{"compound": "Li2TaNbO6", "space_group": "R-3, rhombohedral", "method": "GW (G0W0@PBE)", "theoretical bandgap [eV]": 4.03}
{"compound": "ReMoSe4", "system": "2D sheet", "method": "LDA+SOC", "theoretical bandgap [eV]": 0.00}
{"compound": "CuInOS", "space_group": "Pmm2, orthorhombic", "system": "in the NaInOS lattice", "method": "HSE06", "theoretical bandgap [eV]": 0.00}
{"compound": "TaNbO5", "space_group": "I4mm", "method": "PBE", "theoretical bandgap [eV]": 1.25}